Computed values

According to r2SCAN meta-GGA, a (110)-oriented surface of cubic In1 Pt1 (space group Pm-3m) has a surface energy σ of 0.76 J/m^2.
According to r2SCAN meta-GGA, tetragonal Nb1 P1 Rh5 (space group P4/mmm) has a shear modulus μ of 120 GPa and an E of 312 GPa.